* rhombohedral Si3C (No. 160), P = 2.5 GPa: LDA DOS within ~0.2 eV of EF 0.225 states/eV per atom, mean Fermi speed 8.389 10⁵ m/s
* orthorhombic V3CrMo (No. 63): HSE formation enthalpy 0.13 eV per atom
* Hf6NiSb2 (P-62m), on the lattice of Hf6NiGa2: GGA-PBEsol lowest zone-centre optic mode frequency (negative when imaginary) 88.98 1/cm
* monoclinic ordered Si0.5Ge0.5O2 (No. 9): r²SCAN highest Γ-point phonon frequency of the simulation cell 1119 1/cm, GeO2–SiO2 mixing energy (Ama2 endmembers as reference) 11.21 meV/atom
* hexagonal GaBNAs (No. 187), (0001) in-plane biaxial strain of -0.5%: GW (G₀W₀@r2SCAN) computed smallest valence-to-conduction band gap at the same k-point 0.592 eV
* monoclinic Sn3Pb3S2Se4 (No. 5), (010) in-plane biaxial strain of -0.5%: PET-OMat-S (machine-learned potential) total energy per atom referenced to zero strain 0.364 meV/atom, average of the two in-plane principal stresses (tension taken as positive) -0.409 GPa
* cubic ZrAgZn2 (No. 216): r²SCAN formation enthalpy -0.15 eV per atom
* tetragonal Ta2Ti2GeSi (No. 99): GGA-PBEsol atomic volume 15.5 Å3/atom